Simulation summary

DFT (r2SCAN) run on Ba3Mg4Si4 [Immm, orthorhombic] finished: absorption cross section per particle volume (C_abs/V) for a small sphere immersed in water, 400 to 700 nm = 9.4 μm²/μm³, absorption cross section per particle volume (C_abs/V) for a small sphere immersed in water, 700 to 1350 nm = 1.8 μm²/μm³
hybrid DFT (HSE06) run on C8H5NOS2 [Pna21, orthorhombic] finished: calculated bandgap energy = 3.65 eV
r2SCAN+U run on Y2Mn2O7 [Fd-3m] finished: mean Bader effective charge Q_B of Y = 2.25 e, mean Bader effective charge Q_B of Mn = 2.04 e, mean Bader effective charge Q_B of O = -1.23 e
DFT (r2SCAN) run on Ti9C4O2 [P-3c1] finished: E_f = -1.30 eV atom⁻¹
r2SCAN+U run on Sr3MnTi2O9 [P-3m1] finished: largest spin magnetic moment in an atom-centered sphere = 2.55 μ_B
DFT (r2SCAN) run on SrPtZn2 [R3m, rhombohedral] finished: orbital-resolved DOS at E_F for Sr 4d (eV⁻¹ per Sr atom) = 0.49, orbital-resolved DOS at E_F for Pt 5d (eV⁻¹ per Pt atom) = 0.19, orbital-resolved DOS at E_F for Zn 3d (eV⁻¹ per Zn atom) = 0.009
DFT (r2SCAN) run on AgCrS2 [R-3m, rhombohedral] finished: calculated minimum direct band gap = 1.77 eV
r2SCAN+U run on Ni6OF11 [P1] finished: elastic modulus c44 = 45.8 GPa, elastic modulus c55 = 63.4 GPa, elastic modulus c66 = 85.3 GPa, elastic modulus c14 = 11.6 GPa, elastic modulus c15 = 0.2 GPa, elastic modulus c16 = 0.6 GPa
DFT (r2SCAN) run on ordered Ta0.25Nb0.75Mo2 [Immm, orthorhombic] finished: occupation n_5d per Ta atom = 3.8, occupied Ta 5d band center relative to the Fermi level = -2.42 eV, occupation n_4d per Nb atom = 4.1, occupied Nb 4d band center relative to the Fermi level = -2.40 eV, occupation n_4d per Mo atom = 5.2, occupied Mo 4d band center relative to the Fermi level = -2.47 eV
r2SCAN+rVV10 run on CdAlSbPo [R3m, rhombohedral] finished: average Bader volume of Cd = 25.8 Å³, average Bader volume of Al = 11.4 Å³, average Bader volume of Sb = 48.8 Å³, average Bader volume of Po = 45.8 Å³
DFT (r2SCAN) run on KPb2NpO6 [C2/m, monoclinic] finished: cell volume per atom = 18.1 Å^3/atom
DFT (r2SCAN) run on CaYCu [I4mm, tetragonal] finished: reflectance at 450 nm = 46 %, reflectance at 550 nm = 59 %, reflectance at 633 nm = 60 %, reflectance at 650 nm = 61 %
DFT (r2SCAN) run on La2TiPdAs2O2 [P-4m2, tetragonal] finished: B/G = 2.16, P-wave velocity V_P = 4.61 km/s, transverse speed of sound = 2.47 km/s, v_m = 2.76 km/s, T_D = 306 K, κ_L,min = 0.74 W m-1 K-1
DFT (r2SCAN) run on HfMn2Pt8 [C2/m] finished: largest spin magnetic moment in an atom-centered sphere = 4.03 μ_B
r2SCAN+U shifted to the HSE06 gap run on Mn2ZrO6 [C2/m, monoclinic] finished: calculated E_onset − E_g = 0.12 eV, direct absorption onset at α = 10 μm⁻¹ = 2.69 eV, linear absorption coefficient (direct transitions, 589 nm) = 0.00 per μm, ideal PCE at 0.5 μm absorber thickness (direct transitions only) = 10.3 %
r2SCAN+rVV10 run on C18H12CuS12 [P-1, triclinic] finished: bulk resistivity times mean free path along the axis where the product is largest = 478 ×10⁻¹⁶ Ω m²